Computed values

With DFT (r2SCAN), we obtain for SnIn2ZnO6 [R3] a mass density of 7.03 g/cm3, an energy relative to competing phases of 41 meV atom⁻¹ and a cohesive energy of 4.43 eV/atom.
With r2SCAN+rVV10, we obtain for KMnCl3 [Pnma] a mass density of 2.81 g/cm3, an energy relative to competing phases of -22 meV atom⁻¹ and a cohesive energy of 3.61 eV/atom. When KMnCl3 (tetragonal perovskite) is measured, the density is 2.67 g/cm³ (flotation in toluene).